Computed values

## adsorbed N2H4 on Si(110):H with every surface Si site bearing one H, intact molecule, surface coverage 0.80 nm^-2
r2SCAN+rVV10 results
remark: not checked against measurements
Ead (negative values indicate attraction to the surface): -0.26 eV

## bare NiSi(010), in the setting Pnma, whose b is the shortest axis, Cl atom (bonded to P) of intact adsorbed PCl3, coverage 0.89 per nm²
r2SCAN+rVV10 results
remark: the thin slab distorts; the surface is metastable, as it has a lower form; at best metastable, as a reacted form is lower
interatomic distance between bonded Cl and P atoms: 2.08 angstrom
perpendicular height above the outermost heavy atom of the adsorbate-free substrate: 3.8 angstrom

## titanium monosilicide [Pnma], freestanding 1.36-nm-diameter nanowire oriented along the [010] direction, modeled as a periodic Ti18Si18 cell of 36 atoms
DFT-r2SCAN results
remark: magnetic here, unlike the bulk, perhaps spuriously; functionals differ widely on its moments; another spin state competes
highest atom-resolved magnetic moment: 1.26 μB
minimum atomic magnetic moment m_min (negative when opposite to the largest moment): -0.08 μB
net total of the atom-resolved magnetic moments (36-atom cell): 4.58 μB

## isolated Hf adatom at the A step of stepped Re(0001) (square microfacet)
r2SCAN+rVV10 results
remark: this method missed its lab check on barriers
migration barrier on the upper terrace, by hopping: 0.131 eV
migration barrier along the step bottom, by hopping: 0.203 eV
energy barrier for an adatom at the upper step edge to hop down to the lower terrace: 0.898 eV
ESB for a descending hop (descent transition state relative to terrace transition state): 0.915 eV
exchange barrier for interlayer transport down the step, measured from the upper-edge site: 0.794 eV
step-edge (Ehrlich–Schwoebel) barrier for interlayer exchange, descent saddle minus terrace saddle: 0.810 eV

## bare (10-10) β-Si3N4, surface Si atom (bonded to 3 N, and to O of the adsorbate; 0.2 Å above the adsorbate-free surface's top heavy atom) beside intact adsorbed H2O, adsorbate coverage of 0.76 per nm²
HSE06 ΔSCF on r2SCAN+rVV10 geometries results
remark: its lab check passed, but had no case like this
Si 2p3/2 core ionization energy (relative to the vacuum level of the surface with no adsorbate, calibrated using one experimental peak): 108.66 eV
Si 2p3/2 BE shift from the substrate signal: 1.22 eV

## SiI3CH3* → CH3* + SiI3* on hex. MoSi2(10-11) (Si-term.)
harmonic transition-state theory on RPBE//rev-vdW-DF2 results
remark: the reactant is unbound in this method, so this means little
log10 of the rate constant of the forward reaction in s⁻¹ at 200 °C: -3.7
log10 of the rate constant of the forward reaction in s⁻¹ at 300 °C: -0.8
log10 of the rate constant of the forward reaction in s⁻¹ at 400 °C: 1.3

## S diffusion toward the bulk at the Si-terminated CoSi2(111) surface, 2.0 S/nm², most stable surface site → most stable subsurface site within the top 2.58 Å
RPBE on rescaled rev-vdW-DF2 geometries results
remark: not checked against measurements; the thin clean slab is slightly more stable with its upper planes slid; a lower route may have been missed; the saddle leads to a state with a displaced host atom
zero-point-exclusive overall barrier height: 4.50 eV

## t-ZrO2 (101) slab in vacuum (P42/nmc, 6 cation layers), indexed on a 3.6 × 3.6 × 5.2 Å cell, with 2 H2O taken up on each face, doped with 1 Si for Zr per 45 Å² cell, dopants in the middle layers
r2SCAN on r2SCAN+rVV10 geometries results
remark: not checked against measurements; sensitive to the arrangement of H
magnitude of the dopant-induced change in the vacuum potential step across the slab: 0.00 eV

## activated complex in the gas-phase protolytic reaction between Sn(CH3)(NH2)3 and NH3 that yields Sn(NH2)4 and CH4, singlet pathway
ωB97X-D3(BJ) results
breaking Sn–C bond length: 2.58 angstrom
breaking-bond Sn-C MBO: 0.51
breaking H–N bond length: 1.23 angstrom
breaking-bond H-N MBO: 0.49
Sn-N distance (forming bond): 2.15 angstrom
MBO(Sn···N) for the bond being formed: 0.56

## CuAu-I ordered InGaAs2, Au_i migration, an ordered alloy, path: the lowest for long-range travel within one plane, charge +1
DFT-HSE06 results
remark: not checked against measurements
migration barrier Em: 0.44 eV

## product complex of the gas-phase ligand exchange Rh(Me-amd)(CO)2 + Zn(C2H5)2 → Rh(C2H5)(CO)2 + Zn(Me-amd)(C2H5), singlet; Me-amd: N,N'-dimethylacetamidinate
PBE0-D3(BJ)//ωB97X-D3(BJ) results
remark: not checked against measurements
relative enthalpy at 298 K (vs. separated reactants): -109.0 kJ mol⁻¹

## an O vacancy with added N near the interface of orthorhombic HfO2(100) on amorphous SiO2, 0.3 Å into the orthorhombic HfO2 from interface 1
HISS results
remark: one site in one model; a metastable level in HSE06; the same calculation in HSE06 missed its lab check
CTL (0/-1) relative to the o-HfO2 VBM: 2.88 eV

## trinickel silicide [Pm-3m], Pd_i migration
DFT-r2SCAN results
Bader atomic charge of palladium in the transition-state configuration: -1.01 e
μ(Pd) at the transition state: 0.09 μB
relaxation volume at the saddle point: 27.5 Å3
minimum Pd-Ni distance at the transition state: 2.21 angstrom
minimum Pd-Si distance at the transition state: 2.23 angstrom

## m-phase ZrO2 (P21/c) containing barium at 3.12% and molybdenum at 3.12% of all cations, unstressed, disorder represented by a single Zr30BaMoO64 quasirandom cell
DFT (LDA) results
mean static dielectric constant at fixed strain: 21.1
smallest principal component of the clamped static dielectric tensor: 17.2
intermediate principal value of the clamped static dielectric tensor: 22.0
largest principal static dielectric constant at fixed strain: 24.0

## TaBr5 on TaSi2(10-12) with Si termination and an Br precoverage of 6.5 per nm², supercell area of 1.53 nm²
RPBE//rev-vdW-DF2 results
remark: the same calculation in rev-vdW-DF2 missed its lab check on clean surfaces
adsorption energy, with more negative values meaning stronger binding: 0.42 eV

## hydroxylated β-Ga2O3(010) surface with 5.8 terminal and 5.8 bridging OH groups per nm², Br atom (bonded to Ga of the surface; accepting 3 H bonds from O) of reacted HBr (split into Br (on Ga) and H (on O)), adsorbate coverage of 0.73 per nm²
PBEsol ΔSCF on r2SCAN+rVV10 geometries results
remark: its lab check passed, but had no case like this; other products may be lower
Br 3d5/2 core ionization energy (relative to the vacuum level of the surface with no adsorbate, calibrated using one experimental peak): 73.72 eV

## (-111)-oriented monoclinic HfO2 after surface hydroxylation (2.3 × 10¹⁴ terminal and 2.3 × 10¹⁴ bridging OH groups/cm²), C atom (in C6H16HfN2; bonded to 3 H and N; C-N 1.45 Å) of the adsorbed product of the step O-H* + O-Hf(NEtMe)3* → (O)2Hf(NEtMe)2* + HNEtMe (earlier: Hf(NEtMe)4 binds at O-H and loses NEtMe as HNEtMe), adsorbate coverage of 0.76 per nm²
HSE06 ΔSCF on r2SCAN+rVV10 geometries results
remark: not checked against measurements; the product may have lower forms
core-level C 1s binding-energy shift relative to C bonded to 3 H and N in gaseous Hf(NEtMe)4, a mean over 4 such atoms: -0.19 eV

## reaction Mo(NH3)Cp2* → MoCp2* + NH3* on Mo/N-terminated β-Mo2N(001)
rev-vdW-DF2 results
remark: the barrier may be far too high, as the path may not begin at the reactant's lowest pose
TS Mo···N distance (bond cleavage): 2.56 angstrom
magnitude of the TS imaginary frequency with the slab atoms held fixed: 127 cm^-1
Q_ads^TS (Bader, net): -0.57 e
ZPE correction to the forward barrier: 0.10 eV

## loss of one O atom from adsorbed CH3CO to the Rh(100) surface, leaving CH3C* and O*
RPBE//rev-vdW-DF2 results
remark: not checked against measurements
ΔrE for separately adsorbed species: 0.04 eV

## clean (111) surface of bixbyite Sc2O3, reaction Sc(CF3COO)3* + 3 H* (on O) → Sc vacancy holding 3 H + Sc(CF3COO)3(g) at a top Sc atom (originally bonded to 5 O), 1.67 nm² supercell
HSE06-D3(BJ)//r2SCAN+rVV10 results
remark: not checked against measurements; a state may be metastable
energy required for desorption of the etch product: 5.96 eV

## amorphous indium aluminum oxide (In:Al = 2:1 in atomic ratio) with interstitial hydrogen, charge state +1, H forms a hydroxyl on an O with three In neighbours (2.24, 2.26, 2.30 Å), nearest other O 1.8 Å from H
DFT-r2SCAN results
remark: a learned potential made the glass; this method's wavenumbers just missed their lab check
O-H stretching vibration wavenumber without anharmonic correction: 3145 cm^-1
r(O–H): 0.996 angstrom
QTAIM charge of H: 0.61 e

## reaction Ir(EtCp)(chd)* → Ir(chd)* + (EtCp)* on Ir(111) precovered with 7.4 O per nm², 1.61 nm² cell, chd: 1,3-cyclohexadiene
harmonic transition-state theory on RPBE//rev-vdW-DF2 results
remark: includes a transfer of charge that depends on the cell, and is probably overstated; an adsorbed state may be short-lived; only an estimate, as no saddle converged; may be too fast, as any rise to the separated fragments isn't counted; the reactant is unbound in this method, so this means little
log10 of the rate constant of the forward reaction in s⁻¹ at 200 °C: -7.6
log10 of the rate constant of the forward reaction in s⁻¹ at 300 °C: -4.3
log10 of the rate constant of the forward reaction in s⁻¹ at 400 °C: -2.0

## titanium disilicide [Fddd], unsupported (111) film with a thickness of 0.87 nm, made, a<b<c axis convention, 14 atomic layers, both sides ending in Si with the cut 0.28 Å above the next Si layer, ordered layer of adsorbed F (4.4 atoms/nm²) on the top surface, evaluated at 300 K for current along [1-10]
RPBE on rescaled r2SCAN geometries results
remark: not checked against measurements
width-normalised Sharvin conductance GSh/W: 4.04 G₀/nm
ballistic conductance per unit cross-sectional area: 0.357 ×10¹⁵ S/m²
ballistic G/A as a fraction of the bulk value: 0.582
conductivity relative to bulk at the same constant relaxation time: 0.306

## antipolar o-ZrO2 (Pbca) with Ti substituted at 12.5% of the cation sites, lattice-matched to the polar phase's (001) plane under -2% biaxial strain, own minimum-energy orientation, cation disorder from a single Zr28Ti4O64 SQS
DFT-PBEsol results
remark: not checked against measurements
smallest pseudocubic lattice constant: 4.907 angstrom
pseudocubic lattice parameter bpc, with apc ≤ bpc ≤ cpc: 5.136 angstrom
long-axis lattice parameter of the pseudocubic cell: 5.212 angstrom

## clean W(110) surface, surface W atom (bonded to 10 W, and to B and Cl of the adsorbate; level with the adsorbate-free surface's top heavy atom; one of 2 alike) beside the adsorbed product of the step BCl3 → BCl2* + Cl*, adsorbate coverage of 0.88 per nm²
r2SCAN+rVV10 results
remark: the product may have lower forms
minimum bond distance r_min(W–W): 2.65 angstrom
upper end of the W–W bond-length range: 3.26 angstrom
W–B bond length to the adsorbate: 2.49 angstrom
W–Cl bond length to the adsorbate: 2.57 angstrom

## cubic Y2O3 [Ia-3], Hf on Y's site next to Zr on Y's site, charge +1, spin 1/2, on the Y site with 6 O at a mean 2.28 Å and the Y site with 6 O at a mean 2.28 Å, about C1 symmetry, nucleus: Zr with 6 O at 2.11 to 2.26 Å, part of the defect and with the most spin
r2SCAN on HSE06 geometries results
remark: hardly checked against measurements for such a metal; much of the isotropic part may be the PAW potential's error; the isotropic part is numerically unsure by about 3 MHz; the orbital term is left out, and may be large; the isotropic part lacks core polarization; in a test radical the isotropic part was over 25% off the all-electron value
isotropic component of the ⁹¹Zr hyperfine tensor: -38.0 MHz

## Ge_Ga-doped α-Ga2O3 (R-3c) at 3.12% Ga-site occupancy (1.3×10^21 cm^-3), periodic neutral impurities, r2SCAN lattice of the undoped host, spin-orbit coupling neglected
DFT-r2SCAN results
remark: not checked against measurements
EF relative to the CB edge: 1.271 eV

## a-InZnO (In:Zn = 5:1), In atom (bonded to 6 O; 4.00 Å from the defect) at interstitial H (charge -1; as H on metal; nearest metals In at 1.8 Å, In at 2.2 Å, In at 2.8 Å, In at 3.0 Å and In at 3.3 Å)
DFT-r2SCAN results
remark: not checked against measurements; a learned potential made the glass; the structure isn't a minimum in HSE06; usually not the lowest form at this charge; without the cell's charged background, about 0.2 eV higher per unit of positive charge; with the core hole its sign may differ
initial-state In 1s core-level shift (CLS) from the mean In binding energy in the defect-free film: -0.36 eV
initial-state ΔBE(In 1s) vs. the same atom without the defect: -0.36 eV

## gas-phase abstraction Rh(MeCp)(chd) + Br → Rh(cyclo[C(CH2)CHCHCHCH])(chd) + HBr, chd: 1,3-cyclohexadiene
transition-state theory with Eckart tunneling on ωB97M-V//ωB97X-D3(BJ) results
remark: not checked against measurements
log10 rate constant (cm3 molecule-1 s-1, 100 °C, high-P limit): -14.0
log10 rate constant (cm3 molecule-1 s-1, 200 °C, high-P limit): -13.8
log10 rate constant (cm3 molecule-1 s-1, 300 °C, high-P limit): -13.6
log10 rate constant (cm3 molecule-1 s-1, 400 °C, high-P limit): -13.5

## alpha-Al2O3 [R-3c], vanadium (V, which isn't a vacancy) on Al's site, charge +1, spin 1/2, about C1 symmetry, nucleus: V with 6 O at 1.80 to 2.00 Å, part of the defect and with the most spin
DD-PBE0 on HSE06 geometries results
spin density integrated over the atom's Voronoi cell: 0.962 electrons

## aluminium nitride, defect pair of a vacancy on the nitrogen sublattice and a magnesium-on-aluminum substitution (V_N–Mg_Al), charge -1, spin 1/2, about Cs symmetry, nucleus: N with 4 Al at 1.88 to 1.90 Å, 1.9 Å from the atom with the most spin
r2SCAN on HSE06 geometries results
remark: in a test radical the isotropic part was over 25% off the all-electron value
isotropic ¹⁴N hfcc: 27.6 MHz
dipolar hyperfine coupling T of ¹⁴N (A∥ = A_iso + 2T): 2.43 MHz

## aqueous conversion of [Zr(C4H3O6)(OH)2(H2O)2]⁻ (distorted pentagonal bipyramidal, singlet, ligand bound by 1 alcohol O, 1 alcohol OH and 1 carboxyl O, protonated at coordinated alcohol O) to [Zr(C4H4O6)(OH)3(H2O)2]⁻ (octahedral, singlet, ligand bound by 1 carboxyl O, protonated at alcohol O ×2), balanced by liquid water; ligand, in any protonation state: L-tartrate
PBE0-D3(BJ)/SMD//B3LYP-D4 with no outer waters results
remark: not checked against measurements
standard ΔG at 25 °C: -2.4 kJ mol⁻¹